{"compound": "HgLi2Se4Si", "space_group": "I-42m, no. 121", "method": "PBEsol", "elastic stiffness coefficient c13 [GPa]": 28.54, "elastic stiffness coefficient c33 [GPa]": 43.89, "elastic stiffness coefficient c44 [GPa]": 13.86, "Hill-averaged Poisson ratio": 0.333, "aggregate compressional wave velocity V_P [km/s]": 3.380, "transverse acoustic velocity v_T in polycrystalline form [km/s]": 1.692}
{"compound": "BeOsGe", "space_group": "I4mm", "method": "N12", "elastic stiffness coefficient c13 [GPa]": 128.5, "elastic stiffness coefficient c33 [GPa]": 451.8, "elastic stiffness coefficient c44 [GPa]": 198.5, "Hill-averaged Poisson ratio": 0.202, "aggregate compressional wave velocity V_P [km/s]": 6.070, "transverse acoustic velocity v_T in polycrystalline form [km/s]": 3.709}
{"compound": "CaCdOSe", "space_group": "P63mc, no. 186", "method": "PBEsol", "elastic stiffness coefficient c13 [GPa]": 43.81, "elastic stiffness coefficient c33 [GPa]": 94.41, "elastic stiffness coefficient c44 [GPa]": 26.46, "Hill-averaged Poisson ratio": 0.313, "aggregate compressional wave velocity V_P [km/s]": 4.435, "transverse acoustic velocity v_T in polycrystalline form [km/s]": 2.313}
{"compound": "BiFTe", "space_group": "P3m1, no. 156", "method": "vdW-DF-cx", "elastic stiffness coefficient c13 [GPa]": 30.48, "elastic stiffness coefficient c33 [GPa]": 30.23, "elastic stiffness coefficient c44 [GPa]": 16.85, "Hill-averaged Poisson ratio": 0.310}
{"compound": "Ru-Cu compound RuCu3", "space_group": "I4/mmm, no. 139", "method": "PBEsol", "elastic stiffness coefficient c13 [GPa]": 180.1, "elastic stiffness coefficient c33 [GPa]": 251.4, "elastic stiffness coefficient c44 [GPa]": 109.3, "isotropically averaged Drude plasma energy [eV]": 3.059, "intraband plasma energy for polarisation parallel to the basal plane [eV]": 2.898, "c-axis Drude plasma frequency [eV]": 3.358}
{"compound": "cesium silver antimonide (Cs3Ag3Sb2)", "space_group": "R-3m, no. 166", "method": "PBEsol", "elastic stiffness coefficient c13 [GPa]": 12.65, "elastic stiffness coefficient c33 [GPa]": 34.49, "elastic stiffness coefficient c44 [GPa]": 8.20, "Hill-averaged Poisson ratio": 0.329, "aggregate compressional wave velocity V_P [km/s]": 2.202, "transverse acoustic velocity v_T in polycrystalline form [km/s]": 1.111}
{"compound": "lanthanum molybdenum nitride (LaMoN2)", "space_group": "P4/mmm, no. 123", "method": "PBEsol", "elastic stiffness coefficient c13 [GPa]": 90.86, "elastic stiffness coefficient c33 [GPa]": 211.6, "elastic stiffness coefficient c44 [GPa]": 90.84, "isotropically averaged Drude plasma energy [eV]": 5.309, "intraband plasma energy for polarisation parallel to the basal plane [eV]": 5.984, "c-axis Drude plasma frequency [eV]": 3.598}
{"compound": "Ba-Au compound BaAu", "space_group": "P63/mmc, no. 194", "method": "SG4", "elastic stiffness coefficient c13 [GPa]": 22.56, "elastic stiffness coefficient c33 [GPa]": 91.25, "elastic stiffness coefficient c44 [GPa]": 14.13, "Hill-averaged Poisson ratio": 0.318, "aggregate compressional wave velocity V_P [km/s]": 2.680, "transverse acoustic velocity v_T in polycrystalline form [km/s]": 1.384}
{"compound": "rubidium lithium scandium antimonide (RbLi2ScSb2)", "space_group": "P-3m1, no. 164", "method": "SG4", "elastic stiffness coefficient c13 [GPa]": 11.68, "elastic stiffness coefficient c33 [GPa]": 40.61, "elastic stiffness coefficient c44 [GPa]": 14.83, "Hill-averaged Poisson ratio": 0.219, "aggregate compressional wave velocity V_P [km/s]": 3.689, "transverse acoustic velocity v_T in polycrystalline form [km/s]": 2.213}
{"compound": "B2NP", "space_group": "P-4m2, no. 115", "method": "vdW-DF3-opt2", "elastic stiffness coefficient c13 [GPa]": 118.0, "elastic stiffness coefficient c33 [GPa]": 470.6, "elastic stiffness coefficient c44 [GPa]": 231.6, "Hill-averaged Poisson ratio": 0.152, "empirically predicted hardness H_V [GPa]": 31.48, "aggregate compressional wave velocity V_P [km/s]": 12.59}
{"compound": "Sc-Ru-Pd compound Sc2RuPd", "space_group": "P4/mmm, no. 123", "method": "PBEsol", "elastic stiffness coefficient c13 [GPa]": 92.56, "elastic stiffness coefficient c33 [GPa]": 227.7, "elastic stiffness coefficient c44 [GPa]": 54.94, "Hill-averaged Poisson ratio": 0.307, "aggregate compressional wave velocity V_P [km/s]": 5.492, "transverse acoustic velocity v_T in polycrystalline form [km/s]": 2.898}
{"compound": "Al3As2In3P4", "space_group": "P3m1, no. 156", "method": "PBEsol", "elastic stiffness coefficient c13 [GPa]": 39.72, "elastic stiffness coefficient c33 [GPa]": 137.3, "elastic stiffness coefficient c44 [GPa]": 31.11, "Hill-averaged Poisson ratio": 0.285, "empirically predicted hardness H_V [GPa]": 5.396, "aggregate compressional wave velocity V_P [km/s]": 5.393}
{"compound": "Ru-Pd-Ni compound RuPdNi2", "space_group": "P4/mmm, no. 123", "method": "PBEsol", "elastic stiffness coefficient c13 [GPa]": 216.5, "elastic stiffness coefficient c33 [GPa]": 303.6, "elastic stiffness coefficient c44 [GPa]": 153.1, "Hill-averaged Poisson ratio": 0.322, "aggregate compressional wave velocity V_P [km/s]": 5.899, "transverse acoustic velocity v_T in polycrystalline form [km/s]": 3.020}
{"compound": "VSe", "space_group": "P-6m2", "method": "PBEsol", "elastic stiffness coefficient c13 [GPa]": 96.85, "elastic stiffness coefficient c33 [GPa]": 346.8, "elastic stiffness coefficient c44 [GPa]": 119.8, "Hill-averaged Poisson ratio": 0.229, "aggregate compressional wave velocity V_P [km/s]": 6.299, "transverse acoustic velocity v_T in polycrystalline form [km/s]": 3.733}
{"compound": "ordered Cd0.6Mg0.4Se0.2Te0.8", "space_group": "R3m, no. 160", "method": "PBEsol", "elastic stiffness coefficient c13 [GPa]": 28.14, "elastic stiffness coefficient c33 [GPa]": 64.93, "elastic stiffness coefficient c44 [GPa]": 11.00, "Hill-averaged Poisson ratio": 0.355, "aggregate compressional wave velocity V_P [km/s]": 3.414, "transverse acoustic velocity v_T in polycrystalline form [km/s]": 1.620}
{"compound": "calcium cadmium telluride (Ca4CdTe5)", "space_group": "I4/mmm, no. 139", "method": "PBEsol", "elastic stiffness coefficient c13 [GPa]": 17.89, "elastic stiffness coefficient c33 [GPa]": 91.67, "elastic stiffness coefficient c44 [GPa]": 17.80, "Hill-averaged Poisson ratio": 0.257, "aggregate compressional wave velocity V_P [km/s]": 3.893, "transverse acoustic velocity v_T in polycrystalline form [km/s]": 2.227}
{"compound": "delafossite CoO2Pd", "space_group": "R-3m, no. 166", "method": "PBEsol", "elastic stiffness coefficient c13 [GPa]": 159.1, "elastic stiffness coefficient c33 [GPa]": 578.3, "elastic stiffness coefficient c44 [GPa]": 62.23, "Hill-averaged Poisson ratio": 0.330, "aggregate compressional wave velocity V_P [km/s]": 6.586, "transverse acoustic velocity v_T in polycrystalline form [km/s]": 3.319}
{"compound": "potassium gallium hydride (K2GaH5)", "space_group": "P4/mmm, no. 123", "method": "vdW-DF3-opt1", "elastic stiffness coefficient c13 [GPa]": 13.32, "elastic stiffness coefficient c33 [GPa]": 67.48, "elastic stiffness coefficient c44 [GPa]": 18.57, "Hill-averaged Poisson ratio": 0.214, "aggregate compressional wave velocity V_P [km/s]": 4.532, "transverse acoustic velocity v_T in polycrystalline form [km/s]": 2.734}
{"compound": "Au-Ag-In compound Au2AgIn", "space_group": "I-4m2, no. 119", "method": "PBEsol", "elastic stiffness coefficient c13 [GPa]": 111.2, "elastic stiffness coefficient c33 [GPa]": 150.0, "elastic stiffness coefficient c44 [GPa]": 33.86, "isotropically averaged Drude plasma energy [eV]": 7.516, "intraband plasma energy for polarisation parallel to the basal plane [eV]": 7.852, "c-axis Drude plasma frequency [eV]": 6.794}
{"compound": "potassium indium hydride (K2InH5)", "space_group": "P4/mmm, no. 123", "method": "vdW-DF3-opt1", "elastic stiffness coefficient c13 [GPa]": 10.11, "elastic stiffness coefficient c33 [GPa]": 64.00, "elastic stiffness coefficient c44 [GPa]": 10.82, "Hill-averaged Poisson ratio": 0.252, "aggregate compressional wave velocity V_P [km/s]": 3.716, "transverse acoustic velocity v_T in polycrystalline form [km/s]": 2.139}
{"compound": "ordered W0.5Mo0.5O2", "space_group": "R3m, no. 160", "method": "rVV10", "elastic stiffness coefficient c13 [GPa]": 14.87, "elastic stiffness coefficient c33 [GPa]": 65.06, "elastic stiffness coefficient c44 [GPa]": 13.30, "Hill-averaged Poisson ratio": 0.267}
{"compound": "magnesium zinc selenide (MgZn2Se3)", "space_group": "P-4m2, no. 115", "method": "PBEsol", "elastic stiffness coefficient c13 [GPa]": 48.74, "elastic stiffness coefficient c33 [GPa]": 79.81, "elastic stiffness coefficient c44 [GPa]": 29.06, "Hill-averaged Poisson ratio": 0.329, "aggregate compressional wave velocity V_P [km/s]": 4.385, "transverse acoustic velocity v_T in polycrystalline form [km/s]": 2.213}
{"compound": "rubidium aluminate", "space_group": "I-42d, no. 122", "method": "PBEsol", "elastic stiffness coefficient c13 [GPa]": 56.98, "elastic stiffness coefficient c33 [GPa]": 86.86, "elastic stiffness coefficient c44 [GPa]": 27.77, "Hill-averaged Poisson ratio": 0.314, "aggregate compressional wave velocity V_P [km/s]": 5.433, "transverse acoustic velocity v_T in polycrystalline form [km/s]": 2.831}
{"compound": "Zr-Ti-Pt compound ZrTiPt", "space_group": "I4mm, no. 107", "method": "PBEsol", "elastic stiffness coefficient c13 [GPa]": 134.3, "elastic stiffness coefficient c33 [GPa]": 187.9, "elastic stiffness coefficient c44 [GPa]": 84.56, "isotropically averaged Drude plasma energy [eV]": 4.583, "intraband plasma energy for polarisation parallel to the basal plane [eV]": 4.849, "c-axis Drude plasma frequency [eV]": 3.998}
{"compound": "Rb2KAu3Bi2", "space_group": "R-3m", "method": "r2SCAN", "elastic stiffness coefficient c13 [GPa]": 12.35, "elastic stiffness coefficient c33 [GPa]": 41.65, "elastic stiffness coefficient c44 [GPa]": 7.77, "Hill-averaged Poisson ratio": 0.335, "aggregate compressional wave velocity V_P [km/s]": 1.915, "transverse acoustic velocity v_T in polycrystalline form [km/s]": 0.955}
{"compound": "Ag2GeMgS4", "space_group": "I-4, no. 82", "method": "PBEsol", "elastic stiffness coefficient c13 [GPa]": 57.15, "elastic stiffness coefficient c33 [GPa]": 78.78, "elastic stiffness coefficient c44 [GPa]": 21.97, "Hill-averaged Poisson ratio": 0.377, "aggregate compressional wave velocity V_P [km/s]": 4.564, "transverse acoustic velocity v_T in polycrystalline form [km/s]": 2.029}
{"compound": "lutetium zirconium tantalum oxide (LuZrTaO6)", "space_group": "P42nm, no. 102", "method": "PBEsol", "elastic stiffness coefficient c13 [GPa]": 139.4, "elastic stiffness coefficient c33 [GPa]": 436.4, "elastic stiffness coefficient c44 [GPa]": 83.08, "Hill-averaged Poisson ratio": 0.307}
{"compound": "Ti-Ta-In compound Ti2TaIn", "space_group": "P4/mmm, no. 123", "method": "r2SCAN", "elastic stiffness coefficient c13 [GPa]": 94.87, "elastic stiffness coefficient c33 [GPa]": 169.2, "elastic stiffness coefficient c44 [GPa]": 91.44, "isotropically averaged Drude plasma energy [eV]": 4.303, "intraband plasma energy for polarisation parallel to the basal plane [eV]": 4.767, "c-axis Drude plasma frequency [eV]": 3.178}
{"compound": "La-Pd-Cu-Zn compound LaPdCuZn", "space_group": "R3m, no. 160", "method": "HSE06", "elastic stiffness coefficient c13 [GPa]": 46.71, "elastic stiffness coefficient c33 [GPa]": 106.5, "elastic stiffness coefficient c44 [GPa]": 21.66, "Hill-averaged Poisson ratio": 0.329, "aggregate compressional wave velocity V_P [km/s]": 3.819, "transverse acoustic velocity v_T in polycrystalline form [km/s]": 1.929}
{"compound": "ordered Rb0.5K1.5O", "space_group": "P-4m2, no. 115", "method": "PBEsol", "elastic stiffness coefficient c13 [GPa]": 11.85, "elastic stiffness coefficient c33 [GPa]": 66.07, "elastic stiffness coefficient c44 [GPa]": 6.22, "Hill-averaged Poisson ratio": 0.323, "aggregate compressional wave velocity V_P [km/s]": 3.970, "transverse acoustic velocity v_T in polycrystalline form [km/s]": 2.030}
{"compound": "titanium niobium phosphide (TiNbP2)", "space_group": "P-3m1, no. 164", "method": "HSE06", "elastic stiffness coefficient c13 [GPa]": 160.8, "elastic stiffness coefficient c33 [GPa]": 324.9, "elastic stiffness coefficient c44 [GPa]": 190.1, "Hill-averaged Poisson ratio": 0.239, "aggregate compressional wave velocity V_P [km/s]": 7.638, "transverse acoustic velocity v_T in polycrystalline form [km/s]": 4.472}
{"compound": "Rh-In compound RhIn2", "space_group": "P4/mmm, no. 123", "method": "PBEsol", "elastic stiffness coefficient c13 [GPa]": 81.45, "elastic stiffness coefficient c33 [GPa]": 219.3, "elastic stiffness coefficient c44 [GPa]": 44.74, "Hill-averaged Poisson ratio": 0.310, "aggregate compressional wave velocity V_P [km/s]": 4.441, "transverse acoustic velocity v_T in polycrystalline form [km/s]": 2.329}